Calculated properties

Compound & System & Theory & Remark & Result \\
\hline
aqueous cleavage of the Si-O bond of Si(OSiH3)F2-OSiH3 (a cluster model of SiO2) by water (helped by NH4⁺) & 3 additional explicit water molecules, 1 M etchant, associative mechanism & r²SCAN-D4/SMD//B3LYP-D4 & this method missed its lab check & ΔG‡ at 25 °C (maximum rise in G from the reactants or any prior minimum) 52.2 kJ/mol; base-10 logarithm of the per-bond Eyring rate in s⁻¹ at 25 °C and an etchant concentration of 1 mol L⁻¹ 3.7 \\
the aqueous oxidation of the Si-Ge bond of Si(GeH3)F2-GeH3 (a cluster model of SiGe) by H2O2 & 3 further explicit waters, etchant at 1 mol/L, multistep oxidation & LC-ωPBE-D3(BJ)/SMD//B3LYP-D4 & this method missed its lab check; ωB97M-V's barriers for Ge and SiGe are far above those from measured etch rates & ΔG‡ at 25 °C (maximum rise in G from the reactants or any prior minimum) 92.7 kJ/mol; base-10 logarithm of the per-bond Eyring rate in s⁻¹ at 25 °C and an etchant concentration of 1 mol L⁻¹ -3.4 \\
the aqueous cleavage of the Si-Si bond of Si(SiH3)(OH)2-SiH3 (a cluster model of silicon) by water (helped by HF) & 3 further explicit waters, etchant at 1 mol/L, an alternative to the lowest path found, associative path & LC-ωPBE-D3(BJ)/SMD//B3LYP-D4 & this method missed its lab check & ΔG‡ at 25 °C (maximum rise in G from the reactants or any prior minimum) 116.3 kJ/mol \\
Ga-N bond breaking by HCl(aq) in GaN modeled as a Ga(OH)$_2$(H$_2$O)-NHGa(OH)$_2$(H$_2$O) cluster & 3 additional explicit water molecules, 1 M preassociated etchant, incoming ligand binds to the metal first & ωB97M-V/C-PCM//B3LYP-D4 & this method missed its lab check; the metal has fewer neighbors than in many solids, so may react far more easily than its film; the metal may hold too few waters; ωB97M-V's barriers on metals are below measured ones; forms with a further bridge, which can be much lower, were left out & ΔG‡ at 25 °C (maximum rise in G from the reactants or any prior minimum) 37.3 kJ/mol; log10 of the reaction rate per bond in 1/s from the Eyring equation at 25 °C with the preassociated etchant complex at 1 M 6.3 \\